DFT results

a symmetry test for piezoelectricity gives W2Na2O7 (No. 62) a maximum electromechanical coupling coefficient k_t² of 0.0 %, a maximum longitudinal piezoelectric coefficient d33 of 0.0 pC/N, an abs(d33) of 0.0 pC/N, a piezoelectric coefficient e33 along the direction of its maximum of 0.00 C/m2, a max. clamped-film piezoelectric constant e31,f of 0.00 C/m2 and a maximum longitudinal piezoelectric voltage coefficient of 0.0 mV m/N.

r²SCAN predicts that MgSiN2 (No. 33) has a maximum electromechanical coupling coefficient k_t² of 0.0 %, a maximum longitudinal piezoelectric coefficient d33 of 0.3 pC/N, a piezoelectric coefficient e33 along the direction of its maximum of 0.07 C/m2, a max. clamped-film piezoelectric constant e31,f of 0.10 C/m2, a maximum longitudinal piezoelectric voltage coefficient of 3.0 mV m/N and a highest thin-film figure of merit for energy harvesting (e31,f²/ε) of 0.1 GPa.

r²SCAN predicts that Al2N3H3 (No. 36) has a maximum electromechanical coupling coefficient k_t² of 0.1 %, a maximum longitudinal piezoelectric coefficient d33 of 1.2 pC/N, a piezoelectric coefficient e33 along the direction of its maximum of 0.06 C/m2, a max. clamped-film piezoelectric constant e31,f of 0.31 C/m2, a maximum longitudinal piezoelectric voltage coefficient of 19.0 mV m/N and a highest thin-film figure of merit for energy harvesting (e31,f²/ε) of 1.6 GPa.

r²SCAN gives KSiAsTe (No. 29) a maximum electromechanical coupling coefficient k_t² of 0.3 %, a maximum longitudinal piezoelectric coefficient d33 of 1.7 pC/N, a piezoelectric coefficient e33 along the direction of its maximum of 0.13 C/m2, a max. clamped-film piezoelectric constant e31,f of 0.08 C/m2, a maximum longitudinal piezoelectric voltage coefficient of 23.2 mV m/N and a highest thin-film figure of merit for energy harvesting (e31,f²/ε) of 0.1 GPa.

r²SCAN predicts that Al5La9S21 (No. 146) has a maximum electromechanical coupling coefficient k_t² of 9.5 %, a maximum longitudinal piezoelectric coefficient d33 of 32.3 pC/N, a piezoelectric coefficient e33 along the direction of its maximum of 1.09 C/m2, a max. clamped-film piezoelectric constant e31,f of 0.91 C/m2, a maximum longitudinal piezoelectric voltage coefficient of 157.8 mV m/N and a highest thin-film figure of merit for energy harvesting (e31,f²/ε) of 4.5 GPa.

r²SCAN predicts that tetragonal perovskite SnTiO3 has a maximum electromechanical coupling coefficient k_t² of 34.6 %, a maximum longitudinal piezoelectric coefficient d33 of 73.7 pC/N, a piezoelectric coefficient e33 along the direction of its maximum of 4.39 C/m2, a max. clamped-film piezoelectric constant e31,f of 3.77 C/m2, a maximum longitudinal piezoelectric voltage coefficient of 186.1 mV m/N and a highest thin-film figure of merit for energy harvesting (e31,f²/ε) of 28.9 GPa.

r²SCAN+U, with HSE06's ε∞ predicts that α-FeBiO3 has a maximum electromechanical coupling coefficient k_t² of 34.3 %, a maximum longitudinal piezoelectric voltage coefficient of 108.9 mV m/N, a highest thin-film figure of merit for energy harvesting (e31,f²/ε) of 44.7 GPa and a k²_max (thickness-shear mode) of 52.1 %.

r²SCAN gives rhombohedral perovskite NbKO3 a maximum electromechanical coupling coefficient k_t² of 56.2 %, a piezoelectric coefficient e33 along the direction of its maximum of 7.36 C/m2, a max. clamped-film piezoelectric constant e31,f of 14.77 C/m2, a maximum longitudinal piezoelectric voltage coefficient of 114.0 mV m/N, a highest thin-film figure of merit for energy harvesting (e31,f²/ε) of 135.5 GPa and a dh of 21.4 pC/N.

r²SCAN+rVV10 gives ZnSrSiS4 (No. 144) a maximum electromechanical coupling coefficient k_t² of 0.1 %, a maximum longitudinal piezoelectric coefficient d33 of 1.4 pC/N, a piezoelectric coefficient e33 along the direction of its maximum of 0.08 C/m2, a max. clamped-film piezoelectric constant e31,f of 0.11 C/m2, a maximum longitudinal piezoelectric voltage coefficient of 18.2 mV m/N and a highest thin-film figure of merit for energy harvesting (e31,f²/ε) of 0.1 GPa.

r²SCAN gives BaC6Te (No. 161) a maximum electromechanical coupling coefficient k_t² of 10.1 %, a maximum longitudinal piezoelectric coefficient d33 of 27.0 pC/N, a piezoelectric coefficient e33 along the direction of its maximum of 1.11 C/m2, a max. clamped-film piezoelectric constant e31,f of 0.75 C/m2, a maximum longitudinal piezoelectric voltage coefficient of 244.6 mV m/N and a highest thin-film figure of merit for energy harvesting (e31,f²/ε) of 5.3 GPa.

r²SCAN predicts that SiO2 (No. 169) has a maximum electromechanical coupling coefficient k_t² of 0.2 %, a maximum longitudinal piezoelectric coefficient d33 of 0.8 pC/N, a piezoelectric coefficient e33 along the direction of its maximum of 0.08 C/m2, a max. clamped-film piezoelectric constant e31,f of 0.16 C/m2, a maximum longitudinal piezoelectric voltage coefficient of 23.0 mV m/N and a highest thin-film figure of merit for energy harvesting (e31,f²/ε) of 0.7 GPa.

r²SCAN predicts that WMgYLiN4 (No. 7) has a maximum electromechanical coupling coefficient k_t² of 37.8 %, a piezoelectric coefficient e33 along the direction of its maximum of 2.26 C/m2, a max. clamped-film piezoelectric constant e31,f of 6.38 C/m2, a maximum longitudinal piezoelectric voltage coefficient of 415.2 mV m/N, a highest thin-film figure of merit for energy harvesting (e31,f²/ε) of 91.0 GPa and a k²_max (thickness-shear mode) of 78.2 %.